- Heusler HfPd2Al (space group #225), (110) facet, film thickness 9.0 Å: r²SCAN surface energy per unit area 1.6 J m⁻²
- β-Ga2Se3 (space group #9), Sc substituting for Ga (site 2 of 2), 1 out of 20: MS0 calculated widest gap in the density of states around E_F 1.702 eV, calculated gap between the highest occupied and lowest unoccupied levels 1.702 eV; vs measured: undoped Ga2Se3 (β, Cc): band gap 1.96 eV (300 K, indirect, electroabsorption)